How well do first-principles methods describe α-MoCl4 (C2/m)?

Formation energy. Calculations give -1.027 eV/atom with r2SCAN+U+rVV10. In the lab it is -504.2 kJ/mol, or -1.045 eV/atom (formation enthalpy, monoclinic, 298 K).